At the rev-vdW-DF2 level, the band of the O-H stretch of hydrogen-bonded OH bonded to Si (one mode per cell) at the reacting site before the step Hf-O-H* + SiMe3(NMe2) → Hf-O-SiMe3* + HNMe2 (earlier: HfCl4 binds at O-H and loses Cl as HCl, then H2O replaces the grafted group's Cl with OH, releasing HCl (three times)) on α-cristobalite SiO₂(101) surface with 4.9 single silanol groups per nm² (cell area 1.6 nm²) (remark: not checked against measurements) shows an infrared intensity (per cell, field normal to the surface) of 200 km/mol. According to PBE0-D3(BJ)//ωB97X-D3(BJ), the electron-impact fragmentation of Cr(CO)₅(OH₂) gas into the anion Cr(CO)₅⁻ and the cation H₂O⁺ (remark: not checked against measurements) has a thermochemical threshold energy at 0 K of 10.92 eV.